Cs2SeCl6(110) surface (Fm-3m), film thickness 7.3 Å by DFT-r2SCAN => electron affinity 3.87 eV
CdSbO2Cl (P21/m), (010) surface, 6.0 Å film by HISS+SOC => E_vac − E_VBM 6.81 eV
ZnCP2 (I-42d) by PET-OMAD-S (machine-learned potential) => compression modulus 34 GPa
ordered In0.5Ga0.5Te0.5S0.5 (Pm) by PET-OMAD-S+D3(BJ) (machine-learned potential) => compression modulus 36 GPa
Zn2CdS3(010) surface (Cc), film thickness 17.6 Å by DFT-r2SCAN => electron affinity 3.85 eV
Zn4CoSc5 (P4/mmm), mercury substitutional on zinc (8-fold site), 1 in every 16 substituted by DFT-PBEsol (remark: doubtful: two programs disagree under PBEsol) => net spin magnetic moment per cell 1.341 Bohr magnetons, maximum local spin moment 0.656 Bohr magnetons
BaKSb (F-43m) by MGGAC => conduction-band effective mass 1.13 mₑ
InZr4SiC2 (P-6m2) by rev-vdW-DF2 => density of states N(E) averaged over approximately EF ± 0.4 eV 0.362 states/eV per atom